Calculated properties

hafnium vanadium sulfide (HfVS4) (Pc) / PBEsol / DOS within ~0.4 eV of EF 0.355 states/eV per atom / spin polarization ratio near the Fermi energy 79.48 % / maximum local spin moment 1.096 μB
Mn2FePd9 (P4/mmm) / LDA (remark: doubtful) / DOS within ~0.4 eV of EF 0.918 states/eV per atom / spin polarization ratio near the Fermi energy -4.08 %
palladium cobalt silicide (Pd3Co5Si8) (Cm), +1% strain applied along the [100] axis / PBE / DOS within ~0.4 eV of EF 0.338 states/eV per atom / strain energy Es 0.660 meV/atom / uniaxial stress (+ tensile, − compressive) 1.726 GPa
WNb3S7Se (P3m1), at 1.5 GPa / WC (remark: doubtful) / DOS within ~0.4 eV of EF 0.534 states/eV per atom
AlB5As6 (Amm2), at 0.5 GPa / PBE+D3(BJ) (remark: doubtful) / DOS within ~0.4 eV of EF 0.078 states/eV per atom
Hf2TiNiSi8 (Pm), +3% biaxial strain in the (001) plane / PBEsol / DOS within ~0.4 eV of EF 0.312 states/eV per atom / strain energy Es 13.49 meV/atom / average of the two in-plane principal stresses (tension taken as positive) 4.607 GPa
cobalt nickel silicide (Co3NiSi8) (C2/m) / r2SCAN+rVV10 / DOS within ~0.4 eV of EF 0.248 states/eV per atom
TiRu3O8 (Immm), +1.6% biaxial strain in the (001) plane, other dimensions held / LAK / DOS within ~0.4 eV of EF 0.639 states/eV per atom
cobalt tungsten phosphide (CoWP) (Pnma), at 3 GPa / LDA / DOS within ~0.4 eV of EF 0.602 states/eV per atom
titanium tungsten niobium oxide (TiW2NbO8) (Pmmm) / r2SCAN / DOS within ~0.4 eV of EF 0.475 states/eV per atom
Sb (Cmce), at 2 GPa / r2SCAN+rVV10 / DOS within ~0.4 eV of EF 0.282 states/eV per atom
ordered W0.5Mo0.5Te2 (Pm) / PBE / DOS within ~0.4 eV of EF 0.337 states/eV per atom